Relaxed structures from a DFT study of the In vacancy at the P core of the 90° Shockley partial in InP (F-43m)

They can include metastable forms and reference structures, such as a clean host or a free molecule. Learned potentials proposed many of the starting structures, and made any amorphous part.

The defect in the dipole's cell (In287P288, charge -2, net moment 1 μB), relaxed in r2SCAN:
575
Lattice="20.4103 -20.5032 0.021 22.9027 20.5032 -0.0398 0 0 16.707" pbc="T T T"
P 11.418 -10.659 0.012
P 21.138 -7.261 0.001
P 28.311 -7.263 0.004
In 8.948 -6.379 0.012
In 23.55 -6.394 0.002
In 30.712 -6.395 0.031
P 30.79 -3.86 0.031
P 37.663 -3.911 0.016
P 8.849 -3.817 0.012
P 23.688 -3.838 -0.005
In 3.957 -2.986 0.002
In 18.93 -2.986 -0.002
In 26.103 -2.95 0
P 19.356 -0.45 -0.006
In 8.181 0.42 0.043
In 29.221 0.354 0.019
P 22.083 2.99 -0.009
P 36.88 2.962 0
In 17.383 3.907 -0.005
In 24.517 3.852 -0.004
P 17.442 6.448 0.007
P 24.612 6.413 -0.006
P 31.894 6.352 0.02
In 27.045 7.244 0.004
In 19.839 7.286 -0.003
In 34.305 7.251 -0.011
P 12.648 9.801 -0.007
P 19.84 9.836 0.006
P 27.058 9.814 -0.009
In 15.036 10.663 0.041
In 22.238 10.694 -0.009
In 29.48 10.667 0.004
P 29.439 13.239 -0.019
P 22.178 13.252 -0.014
In 17.37 14.053 0.003
In 24.583 14.1 -0.023
In 19.606 17.504 -0.029
P 3.544 -0.443 0.055
P 14.985 13.203 0.107
In 14.556 0.605 0.186
In 31.972 3.748 0.182
In 33.149 -2.864 0.323
P 33.746 -0.421 1.078
In 12.034 0.605 1.489
P 35.922 -0.599 1.702
P 12.746 -3.724 1.932
In 12.667 -6.31 2.029
P 30.378 -0.563 2.034
In 25.418 0.426 2.005
In 40.822 0.444 2.043
P 11.428 3.049 2.017
In 6.754 3.902 2.032
In 9.067 7.295 2.031
In 23.209 17.512 2.046
P 22.837 20.06 2.04
P 17.622 -17.505 2.081
In 20.023 -16.652 2.089
P 19.914 -14.095 2.088
P 27.087 -14.059 2.068
In 15.043 -13.244 2.091
In 22.315 -13.242 2.088
P 15.05 -10.663 2.088
P 22.285 -10.686 2.086
P 29.452 -10.674 2.079
In 31.86 -9.871 2.094
In 10.214 -9.777 2.111
In 17.47 -9.814 2.092
In 24.684 -9.821 2.088
P 24.718 -7.273 2.087
P 31.837 -7.346 2.104
P 10.228 -7.182 2.098
P 17.521 -7.247 2.098
In 19.949 -6.4 2.092
In 27.122 -6.421 2.087
P 27.212 -3.883 2.074
P 5.218 -3.823 2.102
P 20.097 -3.84 2.097
In 36.434 -3.093 2.101
In 22.529 -2.966 2.083
In 7.638 -2.928 2.137
In 15.271 -2.94 2.06
In 29.58 -2.946 2.077
P 15.881 -0.443 2.119
P 22.95 -0.428 2.063
In 4.775 0.432 2.127
In 18.27 0.437 2.102
P 33.163 2.68 2.143
P 4.396 2.978 2.068
P 18.509 2.99 2.084
P 25.737 2.981 2.063
In 28.227 3.782 2.069
In 35.45 3.776 2.056
In 20.915 3.855 2.084
In 13.791 3.957 2.055
P 21.011 6.412 2.086
P 28.265 6.368 2.079
P 35.542 6.377 2.056
P 13.844 6.484 2.085
In 30.712 7.203 2.131
In 16.25 7.28 2.095
In 23.42 7.274 2.083
P 16.242 9.821 2.118
P 23.439 9.836 2.081
P 30.71 9.803 2.09
In 18.634 10.677 2.094
In 25.854 10.685 2.079
P 18.575 13.224 2.095
P 25.809 13.252 2.069
In 20.958 14.096 2.075
In 28.225 14.115 2.072
P 20.823 16.65 2.057
In 34.195 -6.445 2.231
P 7.237 -0.384 2.251
P 34.084 -3.926 2.433
P 12.325 -0.43 3.877
In 28.996 0.346 3.94
In 36.973 0.433 3.921
In 11.629 -2.902 4.09
P 26.519 -0.447 4.116
P 39.516 -0.421 4.051
In 1.125 0.431 4.148
P 14.93 2.983 4.124
P 36.832 2.992 4.106
P 7.885 3.106 4.142
In 24.535 3.842 4.148
In 39.257 3.827 4.118
In 10.271 3.956 4.117
P 10.261 6.49 4.122
In 34.297 7.218 4.145
P 24.43 16.647 4.138
In 19.601 17.549 4.124
P 21.229 -17.52 4.176
In 23.622 -16.658 4.179
P 16.28 -14.105 4.172
P 23.509 -14.106 4.177
In 18.691 -13.251 4.176
In 25.901 -13.245 4.172
P 11.42 -10.683 4.19
P 18.679 -10.687 4.175
P 25.857 -10.699 4.175
In 28.254 -9.859 4.172
In 13.829 -9.776 4.168
In 21.09 -9.831 4.175
P 21.14 -7.272 4.175
P 28.252 -7.329 4.179
P 13.859 -7.184 4.15
In 30.66 -6.54 4.195
In 16.308 -6.369 4.181
In 23.549 -6.4 4.172
In 9.025 -6.255 4.189
P 30.6 -4.042 4.157
P 37.672 -3.885 4.187
P 16.427 -3.801 4.191
P 23.686 -3.848 4.169
P 9.058 -3.642 4.194
In 3.929 -2.998 4.18
In 18.899 -2.967 4.179
In 26.101 -2.973 4.154
P 3.54 -0.451 4.172
P 19.349 -0.432 4.228
In 14.722 0.418 4.205
In 21.796 0.435 4.174
P 29.42 2.899 4.162
P 22.098 2.987 4.165
In 31.975 3.597 4.172
In 17.323 3.845 4.166
P 31.905 6.261 4.212
P 17.412 6.4 4.182
P 24.627 6.411 4.162
In 12.658 7.307 4.172
In 19.812 7.257 4.173
In 27.06 7.254 4.158
P 12.642 9.837 4.178
P 19.827 9.811 4.177
P 27.085 9.834 4.161
In 15.046 10.648 4.209
In 22.225 10.679 4.169
In 29.51 10.712 4.167
P 22.168 13.237 4.161
P 29.506 13.303 4.154
In 17.372 14.072 4.184
In 24.57 14.089 4.153
P 15.007 13.179 4.255
In 8.35 0.593 4.371
In 32.837 -2.951 4.513
P 32.125 -0.527 5.154
In 10.864 0.599 5.67
P 30.096 -0.669 6.025
P 36.095 -0.485 6.126
In 40.787 0.43 6.127
In 25.4 0.441 6.213
P 11.436 3.046 6.179
P 25.719 2.991 6.244
In 20.907 3.842 6.248
In 28.19 3.807 6.206
In 13.828 3.876 6.224
P 13.839 6.425 6.242
P 35.554 6.389 6.239
In 9.069 7.289 6.224
In 23.418 7.261 6.247
In 25.851 10.67 6.246
P 25.8 13.235 6.239
In 20.958 14.102 6.243
In 28.214 14.093 6.235
P 20.815 16.66 6.214
In 23.203 17.522 6.221
P 22.837 20.073 6.187
P 17.596 -17.515 6.25
In 20.007 -16.666 6.26
P 19.903 -14.106 6.267
P 27.087 -14.064 6.274
In 22.307 -13.253 6.267
In 15.059 -13.236 6.257
P 15.051 -10.661 6.252
P 22.275 -10.696 6.267
P 29.452 -10.676 6.263
In 31.855 -9.857 6.29
In 10.214 -9.784 6.273
In 17.474 -9.82 6.26
In 24.674 -9.833 6.261
P 17.527 -7.256 6.255
P 24.698 -7.285 6.266
P 31.842 -7.329 6.301
P 10.227 -7.188 6.275
In 27.102 -6.454 6.266
In 19.953 -6.404 6.26
In 12.665 -6.313 6.262
P 5.198 -3.851 6.258
P 27.155 -3.914 6.269
P 20.102 -3.847 6.256
P 12.736 -3.721 6.269
In 29.553 -3.147 6.257
In 22.533 -2.975 6.256
In 36.467 -3.026 6.26
In 7.609 -2.941 6.26
In 15.244 -2.921 6.301
P 7.012 -0.441 6.313
P 22.963 -0.439 6.255
In 4.631 0.431 6.286
In 18.129 0.438 6.308
P 4.387 2.985 6.252
P 18.491 2.982 6.256
In 35.626 3.81 6.253
In 6.757 3.894 6.258
P 21.006 6.403 6.258
P 28.253 6.384 6.251
In 30.697 7.213 6.256
In 16.235 7.265 6.27
P 16.237 9.81 6.295
P 23.435 9.824 6.253
P 30.706 9.809 6.256
In 18.631 10.663 6.264
P 18.58 13.21 6.26
In 34.228 -6.488 6.364
P 15.659 -0.381 6.419
P 33.231 2.899 6.406
P 34.151 -3.961 6.454
In 33.757 0.376 6.831
P 10.57 -0.445 8.047
In 29.118 0.397 8.197
In 37.334 0.399 8.154
P 21.221 -17.522 8.35
In 25.896 -13.199 8.348
In 13.836 -9.814 8.347
In 28.28 -9.81 8.349
P 13.89 -7.236 8.326
In 16.33 -6.403 8.349
P 37.671 -3.92 8.341
P 16.479 -3.845 8.347
In 11.268 -2.924 8.261
P 19.362 -0.452 8.345
P 39.737 -0.451 8.274
P 26.613 -0.435 8.278
In 1.103 0.426 8.342
In 21.782 0.439 8.325
P 36.878 2.936 8.337
P 7.937 2.986 8.323
P 22.086 2.988 8.34
P 29.398 2.95 8.312
P 15 3.113 8.338
In 39.281 3.843 8.317
In 10.294 3.907 8.279
In 17.385 3.909 8.347
In 24.52 3.85 8.328
P 10.259 6.447 8.304
P 24.611 6.411 8.342
In 27.044 7.241 8.338
In 34.306 7.226 8.33
In 12.66 7.264 8.329
In 19.839 7.287 8.348
P 12.648 9.798 8.342
P 27.057 9.811 8.34
In 22.237 10.694 8.341
In 29.48 10.659 8.344
P 29.438 13.232 8.33
P 22.175 13.252 8.333
In 17.378 14.042 8.347
In 24.581 14.099 8.327
P 24.446 16.658 8.308
In 19.615 17.497 8.315
In 23.613 -16.657 8.358
P 16.277 -14.095 8.354
P 23.514 -14.099 8.355
In 18.692 -13.244 8.356
P 11.414 -10.681 8.368
P 18.673 -10.679 8.355
P 25.876 -10.654 8.351
In 21.086 -9.824 8.355
P 21.133 -7.264 8.356
P 28.304 -7.264 8.357
In 8.946 -6.382 8.364
In 23.545 -6.397 8.356
In 30.71 -6.423 8.384
P 30.781 -3.872 8.376
P 8.848 -3.82 8.365
P 23.682 -3.839 8.356
In 3.953 -2.987 8.353
In 18.929 -2.988 8.351
In 26.097 -2.96 8.351
P 3.541 -0.443 8.406
In 8.179 0.418 8.393
In 31.886 3.748 8.421
P 31.885 6.341 8.375
P 17.442 6.451 8.358
P 19.839 9.837 8.355
In 15.041 10.647 8.386
P 14.994 13.187 8.44
In 14.556 0.604 8.541
In 33.19 -3.074 8.631
P 33.95 -0.618 9.291
In 12.038 0.605 9.832
P 36.025 -0.632 10.114
P 12.745 -3.726 10.284
P 17.628 -17.508 10.435
In 20.031 -16.651 10.442
P 19.914 -14.095 10.442
P 27.087 -14.06 10.422
In 15.021 -13.281 10.445
In 22.316 -13.239 10.442
P 15.033 -10.694 10.443
P 22.287 -10.683 10.44
P 29.451 -10.676 10.434
In 31.863 -9.887 10.447
In 17.457 -9.832 10.446
In 24.687 -9.816 10.442
P 24.723 -7.264 10.441
In 19.941 -6.407 10.447
In 27.127 -6.413 10.442
In 12.666 -6.312 10.382
P 27.229 -3.861 10.435
In 22.521 -2.969 10.44
In 15.271 -2.94 10.412
P 30.045 -0.497 10.381
P 22.934 -0.428 10.42
In 25.386 0.442 10.356
In 40.841 0.444 10.385
P 4.396 2.977 10.421
P 11.429 3.047 10.369
P 18.512 2.991 10.436
P 25.718 2.99 10.418
In 35.531 3.696 10.425
In 28.191 3.804 10.424
In 6.755 3.9 10.384
In 20.917 3.855 10.434
In 13.792 3.955 10.405
P 35.505 6.307 10.415
P 21.011 6.413 10.438
P 28.249 6.379 10.432
P 13.845 6.483 10.437
In 9.067 7.292 10.385
In 16.251 7.279 10.449
In 23.42 7.273 10.433
P 23.437 9.835 10.432
P 30.705 9.809 10.439
In 18.635 10.673 10.447
In 25.853 10.682 10.429
P 18.576 13.222 10.447
P 25.807 13.25 10.42
In 20.962 14.09 10.427
In 28.223 14.113 10.42
P 20.825 16.645 10.407
In 23.212 17.507 10.397
P 22.848 20.057 10.392
In 10.213 -9.782 10.461
P 31.845 -7.36 10.457
P 17.513 -7.261 10.452
P 10.227 -7.187 10.45
P 5.215 -3.825 10.452
P 20.091 -3.846 10.453
In 36.505 -3.147 10.464
In 29.636 -3.035 10.461
In 7.636 -2.929 10.489
P 15.886 -0.444 10.472
In 4.774 0.431 10.478
In 18.273 0.437 10.454
In 30.688 7.216 10.47
P 16.242 9.819 10.472
In 34.225 -6.522 10.584
P 7.236 -0.385 10.603
P 33.026 2.876 10.588
P 34.153 -3.995 10.77
In 32.361 0.396 11.034
P 12.32 -0.427 12.225
In 11.629 -2.9 12.441
P 39.572 -0.435 12.409
In 28.851 0.411 12.434
In 37.073 0.419 12.359
P 21.233 -17.519 12.529
In 23.626 -16.657 12.532
P 16.276 -14.107 12.529
P 23.511 -14.104 12.529
In 18.691 -13.251 12.529
In 25.902 -13.243 12.525
P 11.418 -10.688 12.542
P 18.677 -10.688 12.528
P 25.858 -10.696 12.528
In 28.255 -9.859 12.526
In 13.828 -9.78 12.522
In 21.09 -9.831 12.529
P 21.141 -7.271 12.529
P 28.251 -7.325 12.534
P 13.857 -7.189 12.503
In 16.306 -6.372 12.535
In 23.549 -6.399 12.528
In 9.024 -6.254 12.54
P 30.641 -4.062 12.537
P 16.423 -3.804 12.543
P 23.687 -3.845 12.524
P 9.057 -3.641 12.545
In 3.93 -3 12.533
In 18.894 -2.968 12.533
In 26.103 -2.982 12.526
P 3.545 -0.452 12.526
P 26.445 -0.437 12.494
In 1.131 0.432 12.502
In 21.788 0.439 12.534
P 29.369 2.939 12.542
P 14.93 2.983 12.476
P 22.094 2.99 12.521
P 36.851 2.968 12.495
P 7.886 3.105 12.495
In 17.324 3.845 12.518
In 24.528 3.849 12.515
In 39.28 3.83 12.477
In 10.272 3.954 12.468
P 17.412 6.401 12.537
P 24.622 6.416 12.518
P 10.262 6.488 12.475
In 34.308 7.217 12.514
In 12.66 7.302 12.525
In 19.813 7.257 12.527
In 27.053 7.257 12.525
P 12.644 9.832 12.533
P 19.826 9.812 12.532
P 27.081 9.836 12.515
In 22.225 10.677 12.523
In 29.503 10.718 12.519
P 22.168 13.235 12.516
P 29.503 13.307 12.504
In 17.385 14.054 12.547
In 24.571 14.087 12.507
P 24.43 16.645 12.492
In 19.623 17.529 12.489
In 30.667 -6.575 12.553
P 37.692 -3.902 12.572
P 19.345 -0.433 12.583
In 14.72 0.418 12.553
P 31.88 6.341 12.585
In 15.051 10.635 12.572
P 15.017 13.166 12.633
In 8.348 0.592 12.723
In 31.876 3.748 12.699
In 32.931 -3.109 12.868
P 32.261 -0.626 13.503
In 10.866 0.6 14.024
P 30.189 -0.623 14.347
P 36.105 -0.494 14.491
In 40.809 0.433 14.503
P 11.436 3.047 14.533
P 22.851 20.071 14.544
P 17.606 -17.514 14.609
In 20.015 -16.662 14.614
P 19.908 -14.102 14.618
P 27.088 -14.064 14.626
In 15.06 -13.235 14.62
In 22.311 -13.248 14.619
P 15.051 -10.66 14.606
P 22.282 -10.69 14.62
P 29.454 -10.676 14.616
In 31.858 -9.86 14.647
In 10.214 -9.776 14.627
In 17.475 -9.819 14.615
In 24.68 -9.823 14.615
P 17.527 -7.255 14.608
P 24.711 -7.273 14.619
P 10.227 -7.182 14.625
In 19.953 -6.404 14.615
In 27.117 -6.434 14.627
In 12.666 -6.31 14.613
P 5.198 -3.85 14.612
P 27.196 -3.889 14.624
P 20.099 -3.847 14.608
P 12.735 -3.719 14.621
In 29.604 -3.117 14.627
In 22.529 -2.975 14.613
In 36.471 -3.032 14.64
In 7.611 -2.942 14.614
P 22.948 -0.437 14.617
In 4.633 0.432 14.641
In 25.376 0.451 14.624
P 4.388 2.986 14.606
P 18.489 2.983 14.61
P 25.709 2.998 14.612
In 20.905 3.844 14.607
In 28.178 3.811 14.64
In 35.62 3.811 14.633
In 6.758 3.894 14.611
In 13.828 3.876 14.576
P 13.839 6.425 14.597
P 21.005 6.404 14.613
P 28.246 6.389 14.618
P 35.554 6.391 14.603
In 9.07 7.289 14.577
In 16.235 7.265 14.628
In 23.417 7.262 14.608
P 23.435 9.826 14.609
P 30.7 9.835 14.613
In 18.633 10.66 14.623
In 25.851 10.671 14.604
P 18.583 13.208 14.629
P 25.8 13.237 14.594
In 20.961 14.099 14.604
In 28.215 14.094 14.59
P 20.822 16.656 14.585
In 23.209 17.519 14.58
P 31.845 -7.333 14.662
In 34.227 -6.48 14.736
In 15.242 -2.92 14.654
P 7.016 -0.441 14.669
In 18.125 0.439 14.662
In 30.678 7.25 14.659
P 16.237 9.809 14.661
P 15.655 -0.379 14.77
P 33.219 2.905 14.772
P 34.155 -3.954 14.895
In 33.811 0.401 15.31
P 10.574 -0.444 16.405
In 37.325 0.419 16.533
In 11.27 -2.924 16.616
P 26.657 -0.437 16.627
P 39.73 -0.445 16.629
In 10.294 3.909 16.633
P 21.222 -17.52 16.706
In 23.613 -16.656 16.712
P 16.288 -14.085 16.709
P 23.515 -14.098 16.708
In 18.699 -13.238 16.708
In 25.896 -13.198 16.7
P 18.679 -10.673 16.708
P 25.878 -10.653 16.704
In 13.841 -9.802 16.701
In 21.091 -9.82 16.707
In 28.282 -9.806 16.702
P 13.893 -7.226 16.678
In 16.333 -6.397 16.702
P 16.48 -3.84 16.699
In 1.105 0.427 16.704
In 21.775 0.44 16.69
P 29.454 2.933 16.679
P 7.937 2.988 16.678
P 14.996 3.113 16.692
In 39.275 3.851 16.668
P 10.259 6.449 16.658
In 12.66 7.267 16.684
P 24.45 16.659 16.667
